Computed values

Q: What does r2SCAN give for the amorphous Al0.7Er0.3O1.5/4H-SiC insulator-semiconductor interface (remark: a learned potential made the glass)?
A: The density of the insulating layer is 4.93 g/cm3 and the high-frequency dielectric constant of the insulator is 2.98.

Task: estimate the r2SCAN+rVV10 with HSE06 band edges result for the fcc Cu(100)/K2NiF4-type Ba2ZrS4(001) interface (remark: this method failed a lab check: a barrier's change between two metals on one substrate).
Answer: n-type Schottky barrier -0.863 eV and p-type Schottky barrier 2.23 eV

Q: What does r2SCAN+rVV10 give for Pm-3n V3Sn(100) on Fd-3m SrPd2(100)?
A: The ideal work of separation is 2.89 J m-2, the shortest distance across the interface is 2.42 Å and the Φ(V3Sn) − Φ(SrPd2) is -0.136 eV.

Task: estimate the r2SCAN+rVV10 with HSE06 band edges result for A-Nd2O3(0001) grown on trigonal La2O3(0001), coincidence cell 2 (remark: 4f levels left out).
Answer: VBO (Nd2O3 − La2O3) 0.0352 eV and CBO (Nd2O3 − La2O3) 0.0337 eV

Task: estimate the r2SCAN+rVV10 with HSE06 band edges result for the Pd(100)–ZrNCl monolayer interface (remark: this method failed a lab check: a barrier's change between two contacts, against spectra).
Answer: n-type Schottky barrier 0.154 eV and p-type Schottky barrier 2.73 eV

Task: estimate the r2SCAN+rVV10 with HSE06 band edges result for hexagonal WS2(0001) grown on cubic Xe(111), coincidence cell 2.
Answer: VBO (WS2 − Xe) 2.58 eV and CBO (WS2 − Xe) -2.89 eV

Task: estimate the r2SCAN+rVV10 result for tetragonal CuMnAs(001) grown on half-Heusler LiAlGe(100) (remark: this method failed a lab check: work of separation).
Answer: ideal work of separation 2.32 J m-2

Q: What does r2SCAN+rVV10 give for a bilayer with MoSe2 on top of GaSe?
A: The E_b is 14.4 meV Å⁻², the d_int is 3.53 Å and the interface dipole energy is 0.0365 eV.